{"formula": "V2GaC", "sg": "P63/mmc", "xc": "phonons alone in r²SCAN, at 300 K", "electron MFP at 300 K from r²SCAN [nm]": 5.8}